Computed values

TiAgCoAl in Pmmm, No. 47
functional: GGA-PBEsol
D(E) averaged from about 0.2 eV below to about 0.2 eV above E_F: 0.905 states/eV per atom
mean Fermi velocity ⟨v_F⟩: 3.045 10⁵ m/s
direction-averaged Drude plasma frequency: 4.401 eV
direction-averaged resistivity scaling figure of merit (ρ_0λ): 9.365 10⁻¹⁶ Ω m²

Cr3Si-type V3Pt, +1% strain applied along the [001] axis
functional: GGA-PBE
D(E) averaged from about 0.2 eV below to about 0.2 eV above E_F: 1.397 states/eV per atom
E_strain: 1.402 meV per atom
uniaxial stress (tension positive): 3.334 GPa

Co2RuSi6 in Immm
functional: LDA
D(E) averaged from about 0.2 eV below to about 0.2 eV above E_F: 0.439 states/eV per atom

NbMoCN in P3m1, No. 156, uniaxial ε_[1-100] = +3%, ε_⊥ = 0
functional: LDA
D(E) averaged from about 0.2 eV below to about 0.2 eV above E_F: 0.314 states/eV per atom

TaWCo4 in F-43m, No. 216, FM spin arrangement
functional: GGA-PBEsol
D(E) averaged from about 0.2 eV below to about 0.2 eV above E_F: 1.636 states/eV per atom
spin polarization near E_F: -16.76 %
highest spin moment of any atom: 0.317 μ_B

ReMoSSe3 in P3m1, No. 156
functional: LDA
D(E) averaged from about 0.2 eV below to about 0.2 eV above E_F: 0.488 states/eV per atom

WSi in Cmmm, No. 65, using the TiSi cell parameters
functional: GGA-PBEsol
D(E) averaged from about 0.2 eV below to about 0.2 eV above E_F: 0.736 states/eV per atom
mean Fermi velocity ⟨v_F⟩: 6.759 10⁵ m/s

MoP in P-6m2, at 2.5 GPa
functional: GGA-PBEsol
D(E) averaged from about 0.2 eV below to about 0.2 eV above E_F: 0.376 states/eV per atom
mean Fermi velocity ⟨v_F⟩: 6.402 10⁵ m/s